Computed values

Q: What does HSE06+D3(BJ) give for a two-dimensional crystal of ClCuSe2 in P2_1/c (1 monolayer)?
A: The IP is 6.35 eV.

Q: What does PBEsol+D3(BJ) give for Be3Cd2Se3Te3Zn (10-10) in P31m (film 6.1 angstroms in thickness)?
A: The IP is 5.66 eV.

Q: What does GGA-PBEsol give for AgCsSe4 (010) in P2_12_12_1 (film 8.9 angstroms in thickness) (remark: doubtful: the cell's symmetry or starting geometry may have kept it from a lower structure)?
A: The IP is 4.21 eV.

Q: What does HSE give for AlGa2InP4 (11-20) in P3m1 (film 5.9 angstroms in thickness)?
A: The IP is 6.10 eV.